Task: estimate the GGA-PBEsol result for CaRu2Ga3 (P6/mmm).
Answer: elastic constant C33 259.5 GPa, elastic constant C44 60.94 GPa, Drude plasma energy (mean over directions) 3.724 eV, Drude plasma energy (in the basal plane) 2.671 eV, Drude plasma energy (along c) 5.228 eV and resistivity times mean free path, ρλ (mean over directions) 17.68 10⁻¹⁶ Ω m²